Simulation summary

- monoclinic LaAu2O4 (C2/c, #15): r2SCAN shifted to the HSE06 gap refractive index at 589 nm nearly parallel to a* 2.16, refractive index at 4° from [001] at a wavelength of 589 nm 2.75, RI at 589 nm (along b) 2.93
- Sc13Mg2 (P-1): r²SCAN partial DOS of Sc 3d states at E_F per eV and Sc atom 1.05
- tetragonal AgAu2AlTe4 (I-42m, #121): r2SCAN+rVV10 width of the hyperbolic region 0.00 eV, average interband contribution to Im(ε) in the 800–2500 nm range 15
- U2SbO2 (I4/mmm): r²SCAN volume magnetization μ_0M 0.60 T, spin polarization P at the Fermi energy 100 %